Computed values

When a neutral Br-on-Pb antisite (site 2 of 3) in PbBr2 (P3m1) (36-atom cell, Br-rich) is calculated with DFT (LDA) (remark: doubtful: it includes the strain energy of another functional's geometry), the ΔEf is -0.33 eV.